Crystal, Symmetry, Case, Functional, Result
Al3PAs2, P3m1, -3% uniaxial strain along [11-20], GFN1-xTB (tight binding), volume 21.2 A^3/atom
Sc3TaO7, C222_1, -, r²SCAN+rVV10, direction-averaged hole mass mh (harmonic mean) 1.939 m0
MgHfAgTl, F-43m, -, DFT-LDA, volume 19.3 A^3/atom
Mn6SiSnC2, P4/mmm, "under biaxial strain of +2.4% in the (001) plane, other dimensions fixed", GGA-PBEsol, calculated bandgap energy 0.00 eV
beta-Cu2P2O7, C2/m, at 12 GPa, PBEsol+D3(BJ), DOS near EF (about ±0.4 eV) 0.252 states/eV per atom; spin polarization around the Fermi energy -43.29 %; maximum local spin moment 0.621 μB
Mg4HfSiO8, C2/m, under 12 GPa pressure, r²SCAN, lattice parameter a 10.08 angstrom; lattice parameter b 5.766 angstrom; c lattice constant 5.861 angstrom; crystallographic density Dx 5.147 g/cm³; average distance from each atom to its closest neighbor 1.865 angstrom; d_min(Si–first shell) 1.771 angstrom
LiCaSb, P4/nmm, -, WC, bulk modulus B 39 GPa
Ga3AlO6, R3, (0001)-plane biaxial strain: -0.8%, r²SCAN, lattice parameter a 4.891 angstrom; c lattice constant 13.39 angstrom; crystallographic density Dx 5.963 g/cm³; average distance from each atom to its closest neighbor 1.893 angstrom; d_min(Ga–first shell) 1.910 angstrom; largest Ga–ligand distance in the first coordination shell 2.082 angstrom